Computed values

Task: estimate the HSE result for F<sub>O</sub> (site 5 of 7) in Ba<sub>2</sub>Ti<sub>13</sub>O<sub>22</sub> (Cmce) (site fraction 1/44) (remark: doubtful: the cell isn't fully relaxed).
Answer: substitution energy 0.74 eV

Task: estimate the r²SCAN result for Pb substituting for B in Cu2AlBSe4 (I-4) (1 in 4).
Answer: substitution energy 0.80 eV

Q: What does GGA-PBEsol give for Si<sub>B</sub> in Li<sub>2</sub>B<sub>2</sub>S<sub>5</sub> (Cmcm) (site fraction 1/8)?
A: The substitution energy is 0.42 eV.

Q: What does PET-MAD-S 1.6 (machine-learned potential) give for As substituting for S (site 1 of 5) in 15R-ZnS (R3m) (1 in 15)?
A: The substitution energy is 2.60 eV.

Q: What does r²SCAN give for C<sub>N</sub> (next to 3 Hf and 3 Mo) in HfZr<sub>2</sub>MoN<sub>4</sub> (P3m1) (site fraction 1/16)?
A: The substitution energy is 0.61 eV.

Q: What does GGA-PBEsol give for Na substituting for Sr (20-fold site) in Sr3Pd7In2 (R-3m) (1 in 12)?
A: The substitution energy is 0.90 eV.

Q: What does r2SCAN+D3(BJ)-ATM give for S<sub>O</sub> in KBa<sub>2</sub>BiO (P2/m) (site fraction 1/6)?
A: The substitution energy is 1.59 eV.

Q: What does HSE give for Te<sub>As</sub> in Ga<sub>7</sub>AlP<sub>6</sub>As<sub>2</sub> (Cmm2) (site fraction 1/4) (remark: doubtful: it includes the strain energy of another functional's geometry)?
A: The substitution energy is 1.62 eV.

Q: What does r²SCAN give for Cd<sub>In</sub> in FePd<sub>6</sub>In (P4/mmm) (site fraction 1/4)?
A: The substitution energy is 0.70 eV.

Task: estimate the PET-OMat-S (machine-learned potential) result for Zn<sub>In</sub> in antiperovskite Ni<sub>3</sub>InN (site fraction 1/8).
Answer: substitution energy -0.36 eV

Task: estimate the rMS-RPBEl result for Ir<sub>Ta</sub> (6-fold site) in Ta<sub>3</sub>B<sub>2</sub> (P4/mbm) (site fraction 1/18) (remark: doubtful: it includes the strain energy of another functional's geometry).
Answer: substitution energy 1.72 eV

Q: What does DFT-LDA give for S substituting for Cl (site 4 of 4) in W2NCl8 (P-1) (1 in 24) (remark: doubtful: it includes the strain energy of another functional's geometry)?
A: The substitution energy is 1.21 eV.